ordered ZnS0.5Se0.5 in P3m1, trigonal by DFT (PBEsol) => harmonic mean of the directional hole effective masses 0.336 m₀
cubic perovskite strontium hafnate, at 4 GPa by DFT (PBE) => conduction-band effective mass 0.47 m₀